Simulation summary

formula; case; functional; result
gaseous GeHFCl2⁺; doublet, cation of: dichlorofluorogermane; ωB97X-D3(BJ); "net Hirshfeld spin population at the F site 0.00; Hirshfeld Nα − Nβ for each Cl atom 0.50"
gaseous MoOFCl⁺; doublet, cation of: chlorofluorooxomolybdenum; ωB97X-D3(BJ); "net Hirshfeld spin population at the F site 0.05; net Hirshfeld spin population at the Cl site 0.05"